Simulation summary

## Zn in place of Al at the 180° domain wall on (10-10) in wurtzite AlN, the zigzag inversion boundary IDB*, charge -1, one defect per 185 Å² of wall
r2SCAN+rVV10 results
shortest bond distance around Zn at the energetically preferred domain-wall site: 1.98 Å
Bader charge of Zn at its most stable site at the domain wall: 1.09 e
minimum Zn bond length in the lower-energy domain: 2.01 Å
Bader charge of Zn in its preferred domain: 1.09 e